DFT (r2SCAN) run on magnesium ytterbium tungsten oxide Mg2YbWO6 (space group R3, no. 146) (remark: doubtful) finished: hole mass (harmonic mean over directions) = 2.992 m_e